DFT results

## amorphous mixed oxide of indium, gallium and zinc in the atomic proportions 1:2:1, O atom (neighbours Ga at 1.81 Å (which has 4 O), Zn at 1.94 Å (5 O), Zn at 2.10 Å (4 O); 3.42 Å from the defect) at interstitial H (charge -1; as H on metal; nearest metals Zn at 1.8 Å, In at 1.9 Å, Zn at 2.8 Å, Ga at 3.0 Å and Zn at 3.2 Å)
HSE06 ΔSCF on r²SCAN geometries results
remark: not checked against measurements; a learned potential made the glass; usually not the lowest form at this charge; includes a lasting rearrangement of the glass; without the cell's charged background, about 0.2 eV higher per unit of positive charge
XPS chemical shift ΔEb of the O 1s level relative to its mean in the defect-free film: -0.89 eV

## amorphous HfO2 sandwiched between TiN(001) electrodes with 5.2 additional O atoms/nm², O atom (bonded to 1 Ti at 1.80 Å and 2 Hf at 2.10 to 2.50 Å; 2.8 Å from the defect's centre; 1.9 Å into the amorphous HfO2 from the electrode's outer plane) at O on N's site (in the electrode's outer plane) in a stack
LAK ΔSCF on r²SCAN geometries results
remark: atoms' shifts narrowly missed their lab check; one small model of the interface; the stack has a lower, rebuilt form; the shift's zero is unsure by a few tenths of an eV
O 1s binding energy minus its average over sites 3 to 5.5 Å from the metal in amorphous HfO2 without the defect: -0.29 eV

## amorphous InGaZnO4 with a low mass density of 5.24 g cm⁻³, O atom (of a hydroxyl; neighbours In at 2.07 Å (which has 6 O), In at 2.11 Å (6 O); H at 0.977 Å; 0.98 Å from the defect) at an O vacancy holding two H (charge +2; as one H on metal and a hydroxyl; the missing O was bonded to 2 Ga and 2 Zn; nearest metals Ga at 1.8 Å, Ga at 1.9 Å, Zn at 2.6 Å, Zn at 3.4 Å and Zn at 3.6 Å)
r²SCAN ΔSCF results
remark: a learned potential made the glass; includes a lasting rearrangement of the glass; without the cell's charged background, about 0.2 eV higher per unit of positive charge
XPS chemical shift ΔEb of the O 1s level relative to its mean in the defect-free film: 0.87 eV

## clean NiSi(010) surface (indexed in Pnma with b as the shortest axis), O atom (in C5CrO5; bonded to C, and to Si of the surface) of reacted Cr(CO)6 (split into C5CrO5 (on Ni and Si) and CO (on Ni)), coverage 0.89 per nm²
r²SCAN ΔSCF on r²SCAN+rVV10 geometries results
remark: not checked against measurements; the thin slab distorts; the surface is metastable, as it has a lower form; other products may be lower
O 1s binding energy shift relative to O bonded to C in gas-phase Cr(CO)6 (work function of the adsorbate-free surface added): -1.93 eV
initial-state contribution to the O 1s core-level shift relative to O bonded to C in gas-phase Cr(CO)6, with the work function of the adsorbate-free surface added: 0.50 eV
O 1s final-state shift (screening part only) vs. C-bonded O in Cr(CO)6(g), after adding the adsorbate-free surface work function: -2.43 eV

## Ir(111)-(2×2) with 0.25 ML of O in fcc sites, O atom (in C2H5O; bonded to C, and to Ir of the surface) of reacted Si(OEt)4 (split into C6H15O3Si (on Ir and O) and C2H5O (on Ir)), coverage 0.98 per nm²
PBEsol ΔSCF on r²SCAN+rVV10 geometries results
remark: not checked against measurements; other products may be lower
core-level O 1s binding-energy shift (relative to O bonded to C and Si in gaseous Si(OEt)4, after adding the adsorbate-free surface's work function): -2.08 eV

## SiO2 on polar GaN surfaces, O atom (bonded to 1 Si at 1.60 Å and 1 Ga at 1.79 Å with an angle of 108°; 2.8 Å into the amorphous SiO2 from the interface at the N face (000-1) of GaN) in a stack
r²SCAN ΔSCF on HSE06 geometries results
remark: atoms' shifts narrowly missed their lab check; one small model of the interface
O 1s XPS peak shift towards higher binding energy from the average position inside the amorphous SiO2: -1.61 eV

## a-HfO2 on a-SiO2, O atom (bonded to 3 Hf at 2.07 to 2.31 Å and 1 Ti at 2.67 Å; bonded to the added Ti; 1.6 Å into the amorphous HfO2 from the interface) at Ti on Hf's site (charge -4; spin moment 2 μB; at the interface) in a stack
PBEsol ΔSCF on HSE06 geometries results
remark: atoms' shifts narrowly missed their lab check; one small model of the interface; the mean of any spin-split line; includes a wider rearrangement of the stack; atoms move off their sites
O 1s binding energy shift relative to the average inside the defect-free amorphous HfO2: -1.23 eV

## bare Pt(111) slab, O atom (in C5MoO5; bonded to C; O-C 1.16 Å; one of 3 alike) of the adsorbed product of the step Mo(CO)6 → Mo(CO)5* + CO*, coverage 0.94 per nm²
RPBE ΔSCF on r²SCAN+rVV10 geometries results
remark: not checked against measurements; the program warned about the relaxation's electronic state; the product may have lower forms
core-level shift (CLS) of O 1s, after addition of the surface's pre-adsorption work function, with respect to O bound to C in the free hexacarbonylmolybdenum(0) molecule: -3.06 eV

## clean TiN(100), O atom (bonded to C and Si, and to Ti of the surface) of intact adsorbed SiMe3(OMe), coverage 0.86 per nm²
r²SCAN ΔSCF on r²SCAN+rVV10 geometries results
remark: not checked against measurements; the hole is probably overscreened in this small cell
core-level O 1s binding-energy shift (relative to O bonded to C and Si in gaseous SiMe3(OMe), after adding the adsorbate-free surface's work function): -0.74 eV
final-state (screening) part of the O 1s shift (relative to O bonded to C and Si in gaseous SiMe3(OMe), after adding the adsorbate-free surface's work function): -2.13 eV

## bare Si(100) in the p(2×2) buckled-dimer reconstruction, O atom (in C5H7O; bonded to C, and to Si of the surface) of reacted acetylacetone (enol) (split into C5H7O (on Si) and OH (on Si)), coverage 0.85 per nm²
r²SCAN ΔSCF on r²SCAN+rVV10 geometries results
remark: not checked against measurements; other products may be lower; less sure, as electrons probably drifted into a level that the hole pulls down
ΔEB(O 1s) vs. C-bound O in Hacac(g): 0.56 eV
final-state (screening) part of the O 1s shift (relative to O bonded to C in gaseous Hacac): -2.40 eV

## amorphous SiO2 on amorphous InGaZnO4, O atom (bonded to 1 H at 0.97 Å, 2 Zn at 2.05 to 2.15 Å and 1 In at 2.30 Å; bonded to the added H; 5.2 Å into the amorphous InGaZnO4 from the interface) at interstitial H (charge +1; 6.0 Å into the amorphous InGaZnO4 from the interface) in a stack
HSE06 ΔSCF results
remark: atoms' shifts narrowly missed their lab check; one small model of the interface
O 1s binding energy shift relative to the average inside the defect-free amorphous InGaZnO4: 1.54 eV

## amorphous mixed oxide of indium, gallium and zinc in the atomic proportions 2:1:1, O atom (neighbours Zn at 1.82 Å (which has 3 O), In at 2.11 Å (6 O), In at 2.21 Å (5 O), In at 2.36 Å (5 O); 2.58 Å from the defect) at an O vacancy holding two H (charge 0; as two H on metals; the missing O was bonded to 3 In and 1 Zn; nearest metals In at 2.0 Å, In at 2.2 Å, In at 2.3 Å, Zn at 3.1 Å and Ga at 3.6 Å)
r²SCAN ΔSCF results
remark: not checked against measurements; a learned potential made the glass
XPS chemical shift ΔEb of the O 1s level relative to its mean in the defect-free film: 0.33 eV

## (100)-oriented orthorhombic Hf0.5Zr0.5O2 on amorphous Al2O3, mean line of the regular O atoms inside the amorphous Al2O3 in a stack
r²SCAN ΔSCF on HSE06 geometries results
remark: one small model of the interface; the alloy is an ordered stand-in; includes this model's interface dipole
O 1s binding energy shift with respect to the average peak position within the orthorhombic Hf0.5Zr0.5O2: 0.95 eV

## amorphous mixed oxide of indium, gallium and zinc in the atomic proportions 2:1:3, O atom (neighbours Zn at 1.96 Å (which has 4 O), In at 2.17 Å (6 O), In at 2.20 Å (6 O), In at 2.22 Å (6 O)), defect-free, quenched sample 1
LAK ΔSCF on r²SCAN geometries results
remark: not checked against measurements; a learned potential made the glass
XPS chemical shift ΔEb of the O 1s level relative to its mean in the defect-free film: 0.19 eV

## amorphous InZnO_x (In/Zn = 1/1), O atom (neighbours Zn at 2.06 Å (which has 4 O), In at 2.11 Å (5 O), In at 2.13 Å (5 O), In at 2.15 Å (6 O); 2.65 Å from the defect) at an O vacancy holding one H (charge +1; as H on metal; the missing O was bonded to 3 In and 1 Zn; nearest metals Zn at 2.0 Å, In at 2.2 Å, In at 2.2 Å, In at 2.7 Å and Zn at 3.3 Å)
r²SCAN ΔSCF results
remark: not checked against measurements; a learned potential made the glass; without the cell's charged background, about 0.2 eV higher per unit of positive charge
XPS chemical shift ΔEb of the O 1s level relative to its mean in the defect-free film: 0.29 eV

## SiO2 with an underlying Si3N4 layer, O atom (bonded to 2 Si at 1.59 to 1.63 Å with an angle of 132°; 4.3 Å from the defect's centre; 0.9 Å into the amorphous SiO2 from the interface) at an O vacancy (charge -1; spin moment 1 μB; 2.7 Å into the amorphous SiO2 from the interface) in a stack
HSE06 ΔSCF results
remark: atoms' shifts narrowly missed their lab check; one small model of the interface; the mean of any spin-split line
defect-induced shift in the O 1s binding energy of the same atom: -0.79 eV